RuCl(CO) on the Al-terminated (100) surface of RuAl by rev-vdW-DF2 → shortest interfacial Ru–Al bond, adsorbate Ru to surface Al 2.51 angstrom, shortest bond from adsorbate Ru to surface Ru 3.06 angstrom, shortest interfacial C–Al bond, adsorbate C to surface Al 2.40 angstrom, shortest interfacial Cl–Al bond, adsorbate Cl to surface Al 2.35 angstrom, ruthenium–carbon bond length in the adsorbate 1.84 angstrom, carbon–oxygen bond length in the adsorbate 1.18 angstrom